Simulation summary

* Sn4Se5S (C2/m): MACE-MPA-0 (machine-learned potential) ΔHf -0.34 eV atom⁻¹
* Fe3V (I4/mmm): RPA@PBEsol (remark: doubtful: it includes the strain energy of another functional's geometry) ΔHf -0.05 eV atom⁻¹
* Zn2KCsAs2 (P-3m1): BLYP ΔHf -0.62 eV atom⁻¹
* NiCo3Rh8Mo4 (Cm): r2SCAN+rVV10 (remark: doubtful: it includes the strain energy of another functional's geometry) ΔHf -0.15 eV atom⁻¹